DFT results

compound	space group	system	method	remark	result
trigonal TaHf₅CN₅	P3m1, #156	-	PBE	-	DOS near E_F (about ±0.4 eV) 0.264 states/eV per atom
hexagonal Hf₄AlC₃	P6₃/mmc, #194	-	PET-OMAD-S (machine-learned potential)	-	isotropic shear modulus μ (Hill approximation) 111.2 GPa; polycrystalline Young's modulus (Hill) 270.9 GPa; elastic modulus C11 320.9 GPa; elastic modulus C12 91.08 GPa; elastic modulus C13 88.09 GPa; elastic modulus C33 266.5 GPa
hcp rhenium	P6₃/mmc, #194	(112̄0) biaxial strain, ε = +3%	r2SCAN	without LO-TO splitting	highest Γ-point phonon frequency 110 cm^-1
Y2Sc2AlIn3N8	P2	+1.5% uniaxial strain along [001]	CHGNet 0.3.0 (machine-learned potential)	-	volume per atom 12.9 Å³ per atom
trigonal PbGe₅C₂	P3m1, #156	under 0.5 GPa pressure	LDA	-	DOS near E_F (about ±0.4 eV) 0.198 states/eV per atom
monoclinic InAl₃O₆	Cm, #8	+1% biaxial strain parallel to (001), zero out-of-plane strain	PW91	-	m_e* 0.33 m_e
trigonal yttrium iodide	P3̄1m, #162	with the lattice vectors of BiI₃	PBE+D3(BJ)	without LO-TO splitting	highest Γ-point phonon frequency 187 cm^-1
CuAu-ordered InGaSb2	P-4m2	-	LDA	doubtful: the run may have ended in a false, metastable or unconverged electronic or spin state	v_L (polycrystal) 3.794 km/s; aggregate shear-wave velocity V_S 2.038 km/s; Debye temperature Θ_D from the average sound velocity 217.2 K